Computed values

* orthorhombic Al2AsP in Pmc21: DFT (PBEsol) energy of mixing from AlAs and AlP in the P63mc structure 3.949 meV/atom